Simulation summary

PBEsol run on (11-20) GaAuHf4N2 surface in No. 187, 8.0 Å thin film finished: theoretical band gap = 0.0 eV
r2SCAN+SOC run on Au2In2Bi in Cmc21 (remark: doubtful: it includes the strain energy of another functional's geometry) finished: energy of formation = -0.1 eV/atom
MACE-MPA-0 (machine-learned potential) run on AlYGe2O7 in No. 5, neutral oxygen self-interstitial, 33-atom cell, chemical potentials of the pure elements finished: defect formation energy = 1.2 eV
HSE06 run on CrKSeTe in No. 160 finished: net moment = 0.8 μB/atom
WC run on Heusler NbCo2Al in Fm-3m, Mg substituting for Co, 25% Mg finished: density of states within about 0.4 eV of the Fermi level = 0.709 states/eV per atom, spin polarisation near the Fermi level = -15.55 %, net spin moment of the cell = 2.035 μB, largest spin moment on one atom = 1.101 μB
r2SCAN+rVV10 run on (100) Ni5Co4 surface in No. 139, 7.4 Å thin film finished: density of states within about 0.2 eV of the Fermi level = 0.973 states/eV per atom, spin polarisation near the Fermi level = -72.50 %, largest spin moment on one atom = 2.119 μB
PET-OMAD-S (machine-learned potential) run on Zr2HfSe3Te3, bromine atom occupying a tellurium lattice site (site 3 of 3) in a sheet, 1 of 9 replaced finished: substitution energy = -1.0 eV
WC run on MgYNiCu in F-43m, (110) surface, 11.4 Å film finished: work function = 3.3 eV
WC run on (110) GaAuSr4 surface in No. 123, 5.4 Å thin film finished: density of states within about 0.2 eV of the Fermi level = 0.802 states/eV per atom
HISS run on zinc-blende ZnS in F-43m, Rh substituting for Zn, 12.5% Rh finished: theoretical widest gap near the Fermi level = 2.169 eV, theoretical gap between filled and empty levels = 2.169 eV, net spin moment of the cell = 3 μB, largest spin moment on one atom = 2.001 μB; vs experiment: undoped ZnS (cubic, F-43m): band gap 3.8 eV (single crystal)
vdW-DF-cx run on SrCa2LaRu in P4/mmm finished: density of states within about 0.4 eV of the Fermi level = 0.860 states/eV per atom
r2SCAN run on α-tellurium dioxide, molybdenum atom occupying a tellurium lattice site, dopant: Mo, 25% finished: net spin moment of the cell = 2 μB
LAK run on SnSi11 in C222 finished: theoretical widest gap near the Fermi level = 1.005 eV, theoretical gap between filled and empty levels = 1.005 eV
r2SCAN run on (010) SnZnCu2SeTe3 surface in No. 8, 8.5 Å thin film finished: mean distance to the nearest neighbour = 2.529 Å, distance between the film's outermost nuclei = 7.088 Å, shortest distance between two atoms = 2.394 Å
r2SCAN run on Ti5Mo in P-1, (001) surface, 19.8 Å film finished: work function = 4.3 eV
HSE06 run on Pt3Ca4 in No. 166, neutral calcium monovacancy (5-fold site), 28-atom simulation cell, Pt-rich chemical potentials (remark: doubtful: it includes the strain energy of another functional's geometry) finished: defect formation energy = 0.5 eV